Crystal & Theory & Stretched Ti-N bond length in the TS geometry (bond breaking) [Å] & ν$_{imag}$ of the transition state (magnitude, slab frozen) [cm^-1] & net atomic Bader charges summed over the adsorbate in the transition state [e] & Zero-point energy contribution to the forward activation barrier [eV] \\
\hline
TiH(NH)* fragmentation step giving TiH* + NH* on a TiN(100) slab with an N/Ti mixed termination & rev-vdW-DF2 & 3.92 & 41 & -0.44 & -0.01 \\